Formula; Symmetry; Method; Average volume per atom [A^3/atom]
LiNO2; Imm2, orthorhombic; MACE-MPA-0 (machine-learned potential); 11